First-principles data

Crystal; Space group; System; Theory; E_surf [J m-2]
CaLaAl3O7; P2_1, no. 4; (10-1) facet; r²SCAN; 1.08